compound, space group, case, method, remark, result
W at the Σ13 (431)[-111] STGB in fcc Cu, -, one solute atom per 0.98 nm², r²SCAN, not checked against measurements, energy change on moving the solute from a substitutional site in bulk Cu to the free-surface site where cleavage leaves it 0.52 eV
cubic BN (F-43m) with C on 3.12% of the N sites (2.7×10²¹ cm⁻³), -, "periodic array of neutral dopants, at the undoped r2SCAN lattice, site symmetry -43m, no spin-orbit coupling", LAK on r²SCAN geometries, "the same calculation in HSE06 missed its lab check; another form is close in energy, and other methods may prefer it", "calculated shift in band-gap energy when the undoped host is given as many holes, balanced by a uniform negative background charge 0.054 eV; optical effective mass of the undoped host with the same number of holes in a jellium background 0.721 m_e; unscreened plasmon energy of the undoped host at matched hole density in a homogeneous neutralizing background 2.25 eV"
"MoF5* dissociation to MoF4* + F* over F-precovered (14.5 nm⁻²), Si-terminated tetragonal MoSi2(112)", -, 1.24 nm² cell, optB88-vdW//rev-vdW-DF2, "the same calculation in rev-vdW-DF2 missed its lab check on clean surfaces' barriers; the surface itself rearranges; the layer rearranges into a lower form than its reference; an adsorbed state may be short-lived; it may split as it lands; the layer has a lower arrangement that the search missed; counts from the reactant's rearranged layer; the top may be too high, as its layer is in a higher form than the reactant's; may include a further rebuilding of the surface", "forward barrier Ea,fwd, referenced to the adsorbed reactant 1.56 eV"
gaseous C2HF5, -, name: pentafluoroethane, binary-encounter-Bethe (BEB) theory on G0W0 levels//ωB97X-D3(BJ), this method missed its lab check, maximum total ionisation cross section by electron impact 9.03 Å²
interstitial O near the interface of amorphous Al2O3 on monolayer MoS2, -, "2.1 Å into the amorphous Al2O3 from interface 1, bonded to 1 Al + 1 O at charge +2, bonded to 2 Al + 1 H at charge -2", HISS, one site in one model; the defect moves or rebonds away from this site; the same calculation in HSE06 missed its lab check, (0/-2) charge transition level above the VBM of monolayer MoS2 1.28 eV
a bilayer of boron phosphide on MoSSe (S-Mo-Se from the bottom) in AbA Bc stacking, -, "sites lettered from the bottom, anions in capitals, strained to a common lattice", HSE06 on r²SCAN+rVV10 geometries, not checked against measurements, valence band edge Ev(K) relative to the vacuum above the top surface -5.493 eV; fraction of the VBM state localized on layer 1 from the bottom 2 %; fraction of the VBM state localized on layer 2 from the bottom 98 %; conduction band edge at K with respect to the vacuum level above the slab -4.175 eV; contribution of layer 1 from the bottom to the conduction band minimum 8 %; contribution of layer 2 from the bottom to the conduction band minimum 92 %
non-crystalline Ga-Zn oxide of metal composition Ga:Zn = 1:5, -, "O atom (bonded to 1 Ga and 3 Zn at 1.88 to 2.34 Å), defect-free, quenched sample 4", r²SCAN with semicore states, "such values missed their lab check; a learned potential made the glass; the sign means little, as η is near 1", NQCC C_Q for ¹⁷O 3.28 MHz
non-crystalline In-Ga oxide of metal composition In:Ga = 3:1, -, "Ga atom (bonded to 4 O; 2.36 Å from the defect) at interstitial H (charge -1; as a hydroxyl; nearest metals Ga at 2.4 Å, In at 2.4 Å, In at 2.5 Å, In at 2.7 Å and In at 3.5 Å)", HSE06 on r²SCAN geometries, "such values missed their lab check; a learned potential made the glass; metals trap two of the electrons, and in HSE06 such forms are almost never as stable as charge +1; includes a lasting rearrangement of the glass", NQCC C_Q for Ga-71 26.1 MHz
NbSi2 (niobium disilicide), "P6222, #180", molybdenum on the niobium site, r²SCAN, not checked against measurements, dissolution energy of Mo with elemental bulk Mo and Nb as reference states 0.42 eV
the gas-phase dissociative ionization e⁻ + Al(allyl)3 → Al(allyl)2⁺ + allyl + 2 e⁻, -, -, CCSD(T)//ωB97X-D3(BJ), not checked against measurements, thermodynamic threshold (T = 0 K) 8.65 eV
reaction Ni(dmap)2(g) + 3 SiH2Cl2(g) → NiSi2(s) + CH3N(CH3)CH2C(CH3)O(g) + CH3CHCH2(g) + CH3NCH2(g) + SiCl2(g) + H2(g) + 4 HCl(g) + H2O(g), -, dmap: 1-dimethylamino-2-propoxide, rev-vdW-DF2, "this method missed its lab check, putting depositions too far uphill", "E_elec(products) − E_elec(reactants) 4.68 eV; ΔG_rxn (200 °C, each gas at 1 bar) -0.38 eV; ΔG_rxn (300 °C, each gas at 1 bar) -1.34 eV; ΔG_rxn (400 °C, each gas at 1 bar) -2.30 eV"
4H-silicon carbide, -, "titanium–oxygen defect pair (Ti_Si–O_i), 4H polytype, charge -1, spin 1/2, on the quasi-cubic site of Si, about Cs symmetry, nucleus: C with 4 Si at 1.86 to 1.90 Å, 4.68 Å from the atom with the most spin, mean of 2 alike", r²SCAN on HSE06 geometries, this charge is never the stable one; sensitive to the k-mesh, local spin population from Voronoi analysis 0.011 electrons
Ni2Al3, P-3m1, "Re on Al's site, the lowest of the inequivalent sites, rich limits set by the pure elements or spontaneous vacancies, ignoring other compounds", PBEsol on r²SCAN geometries, not checked against measurements, "solution energy of Re under Ni-rich conditions, relative to bulk Re 1.55 eV; solution energy of Re under Al-rich conditions, relative to bulk Re 2.59 eV"
non-crystalline In-Ga oxide of metal composition In:Ga = 1:2, -, "Ga atom (bonded to 4 O; 3.34 Å from the defect) at an O vacancy (charge 0; the missing O was bonded to 2 In and 1 Ga; nearest metals Ga at 1.4 Å, In at 2.1 Å, In at 2.5 Å, Ga at 2.9 Å and Ga at 3.3 Å)", r²SCAN, not checked against measurements; a learned potential made the glass; with the core hole its sign may differ, "Ga 1s binding energy shift in the initial-state approximation, relative to the Ga mean in the pristine film -0.31 eV; change in the atom's initial-state Ga 1s binding energy on introducing the defect -0.02 eV"
Mo3Si (trimolybdenum silicide), "Pm-3n, #223", "palladium on the silicon site, rich limits set by the pure elements or spontaneous vacancies, ignoring other compounds", optB86b-vdW on r²SCAN geometries, not checked against measurements, "solution energy of Pd under Mo-rich conditions, relative to bulk Pd 0.13 eV; solution energy of Pd under Si-rich conditions, relative to bulk Pd 1.35 eV"
non-crystalline In-Ga oxide of metal composition In:Ga = 2:1, -, "In atom (neighbours O at 2.11, 2.17, 2.23, 2.26, 2.38 and 2.61 Å; H at 1.86 Å; nearest metal Ga at 3.00 Å; 1.86 Å from the defect) at an O vacancy with one H 2.6 Å away (charge -1; as H on metal; the missing O was bonded to 2 In and 1 Ga; the metals nearest to the vacant site are In at 1.4 Å, In at 1.9 Å, Ga at 2.2 Å, In at 3.4 Å and In at 3.4 Å)", r²SCAN, "such values missed their lab check, which had only other elements; a learned potential made the glass; metals trap two of the electrons, and in HSE06 such forms are almost never as stable as charge +1", ¹¹⁵In quadrupolar coupling constant C_Q 240 MHz; asymmetry parameter η of the electric field gradient tensor 0.75
polar orthorhombic (Pca21) Hf0.5Zr0.5O2 with Sr on 3.12% of the cation sites and W on 3.12% of the cation sites, -, "stress-free, one quasi-random Hf15Zr15SrWO64 cell", r²SCAN+rVV10, not checked against measurements, "Hill bulk modulus, BH 201 GPa; shear modulus (Voigt–Reuss–Hill average) 107 GPa"
the reaction CH3CH2I* → CH3CHI* + H* on Rh(111) precovered with 5.0 I per nm², -, 1.01 nm² cell, rev-vdW-DF2, -, "transition-state C–H bond length for the bond being broken 1.44 Å; ν‡ (magnitude of the imaginary frequency, fixed slab) 703 cm⁻¹; net adsorbate charge at the transition state from Bader analysis 0.08 e; ZPE correction to the forward barrier -0.16 eV"
β-phase Ga2O3 (010) facet with a hydroxyl layer of 5.8 terminally bound and 5.8 bridge-bonded OH per nm², -, "O atom (bonded to O and Ga of the surface; accepting an H bond from O) of reacted atomic O (turned into HO2 (with OH from the slab, on Ga)), coverage 0.73 per nm²", HSE06 ΔSCF on r²SCAN+rVV10 geometries, "not checked against measurements; other products may be lower; less sure, as electrons probably drifted into a level that the hole pulls down", ΔBE(O 1s) vs. gas-phase H2O (reference O bonded to 2 H) -2.38 eV
Pmc2₁ MgZnO2 with an Mo-for-Zn substitution level of 3.12% (6.6×10²⁰ cm⁻³), -, "ordered alloy, periodic array of neutral dopants, at the undoped r2SCAN lattice, site symmetry 1, no spin-orbit coupling", r²SCAN, "the same calculation in HSE06 missed its lab check; another form is close in energy, and other methods may prefer it", "optical effective mass along a of the undoped host in the rigid-band approximation at the same electron concentration 0.429 m_e; m_opt,b of the pristine host under rigid-band electron doping to the same carrier concentration 0.448 m_e; Drude effective mass in the c direction of the dopant-free host with the same number of electrons in rigid bands 0.439 m_e"
gaseous In(NH2)(NHtBu)2, -, name: amidobis(tert-butylamido)indium, ωB97M-V//ωB97X-D3(BJ), not checked against measurements, vertical IE 7.89 eV; adiabatic ionization energy 7.33 eV; adiabatic electron affinity (AEA) 0.60 eV; first VDE of the corresponding monoanion 1.58 eV
ZrSiO4 (zirconium silicate), "I41/amd, #141", germanium on the zirconium site, r²SCAN with HSE06 band edges + a polaron self-interaction correction, a charge may not be stable; the host's gap may be too narrow; the carriers probably lie mostly on the host's atoms, (0/1+) charge transition level above the VBM 0.94 eV; (0/1+) charge transition level below the CBM 5.51 eV
the reaction CH2CN* → CH2* + CN* on Hf/N-terminated HfN(100), -, -, optB88-vdW//rev-vdW-DF2, the same calculation in rev-vdW-DF2 missed its lab check, "forward barrier Ea,fwd, referenced to the adsorbed reactant 1.50 eV"
non-crystalline In-Zn oxide of metal composition In:Zn = 1:2, -, "O atom (bonded to 1 In and 3 Zn at 1.96 to 2.16 Å), defect-free, quenched sample 5", r²SCAN with semicore states, such values missed their lab check; a learned potential made the glass, NQCC C_Q for ¹⁷O 0.75 MHz
an O vacancy with added N near the interface of amorphous Al2O3 on amorphous InGaZnO4, -, 2.0 Å into the amorphous Al2O3 from interface 2, HSE, one site in one model; shallow levels aren't counted; the passivant doesn't stay bonded at the defect; includes a wider rearrangement of the stack; a more oxidized form may be more stable; a charge that is stable in HSE06 wasn't tried in r2SCAN; its depth differs with its charge, stable charge state at the a-InGaZnO4 VBM 5 e
non-crystalline In-Ga oxide of metal composition In:Ga = 1:1, -, "O atom (bonded to 1 In and 3 Ga at 1.89 to 2.43 Å), defect-free, quenched sample 5", r²SCAN with semicore states, such values missed their lab check; a learned potential made the glass, NQCC C_Q for ¹⁷O -2.59 MHz
(0001) surface of β-Si3N4 bearing 6.0 NH2 and 6.0 NH per square nanometer, -, "band of the Si-N stretch of NH2 bonded to Hf and Si (mixed with the Si-N stretch of NH bonded to Hf and Si; symmetric Si-N stretch of N bonded to Hf and two Si; the higher in wavenumber of 2 such; 2 modes per cell) at the reacting site after the step N-H* + N-HfCl3* → (N)2HfCl2* + HCl (earlier: HfCl4 binds at N-H and loses Cl as HCl), 1.5 nm² cell", r²SCAN+rVV10, such values missed their lab check in r2SCAN+rVV10; the product may have lower forms, harmonic wave number of the lowest-energy mode in the band 810 cm⁻¹; harmonic vibrational frequency of the band's highest mode 823 cm⁻¹; harmonic IR band position for out-of-plane polarization 822 cm⁻¹; harmonic frequency for in-plane polarization 817 cm⁻¹
TiSi, Pnma, "dissolved Mg, rich limits set by the pure elements or spontaneous vacancies, ignoring other compounds", RPBE on r²SCAN geometries, the same calculation in r2SCAN missed its lab check; this route is in doubt, "activation energy for Si-vacancy-mediated diffusion at equilibrium under Ti-rich conditions, referenced to the most stable site 3.77 eV; activation energy for Si-vacancy-mediated diffusion at equilibrium under Si-rich conditions, referenced to the most stable site 7.01 eV"
crystalline Si3Ge (P-4m2) with 7.5×10²⁰ cm⁻³ of Mn impurities at 2.08% Si-site occupancy, -, "ordered alloy, periodic array of neutral dopants, site beside 2 Si and 2 Ge, at the undoped r2SCAN lattice, site symmetry mm2", r²SCAN, "not checked against measurements; another form is close in energy, and other methods may prefer it", mean NN distance dNN of Mn 2.435 Å; shortest nearest-neighbour bond length at the manganese atom 2.413 Å; longest first-neighbour distance around the manganese atom 2.457 Å; Mn off-center displacement 0.07 Å; spin magnetic moment per dopant atom 3 μ_B; mean radius R1 of the replaced atom's first coordination shell in the dopant-free host 2.379 Å
the first transition state in the aqueous cleavage of the Ge-O bond of Ge(OGeH3)2(OH)-OGeH3 (a cluster model of GeO2) by HF with H3O⁺, -, "3 further explicit waters, etchant at 1 mol/L, its parts already together, associative path; at this point: Ge-F forms and 2 H transfers", B3LYP-D4/C-PCM, -, r(Ge–O_leaving) 1.856 Å; imaginary frequency (absolute value) 81 cm⁻¹; forming Ge–F bond distance 2.515 Å; angle θ between the incipient bond and the bond to the leaving group (LG) 173 deg
monoclinic hafnium oxide, -, "zirconium–vacancy defect pair (Zr_Hf–v_O), charge +1, spin 1/2, on the O site with 3 Hf at a mean 2.08 Å, about C1 symmetry, nucleus: O with 4 Hf at 2.11 to 2.31 Å, 4.39 Å from the atom with the most spin", HSE, -, p-orbital spin population in the atom's PAW sphere 0.015 electrons
hydroxylated h-La2O3(0001) with 10.0 OH/nm², -, "reaction O-H* + O-AlMe2* → (O)2AlMe* + CH4 (later ligand exchange; following O-H* + AlMe3 → O-AlMe2* + CH4; the grafted Al is bonded to one O and one OH of the surface), 1.20 nm² cell", rev-vdW-DF2//r²SCAN+rVV10, not checked against measurements; may be largely strain; other bonds change too, "energy of reaction to the separated products -0.12 eV; ΔEr to the adsorbed product state, prior to desorption -0.27 eV; energy of desorption of the gaseous product 0.15 eV"